First-principles data

compound  space group  case  method  remark  mean Fermi velocity [10⁵ m/s]
PdTe  P63/mmc  on the lattice of ScTe  PBEsol  doubtful  4.493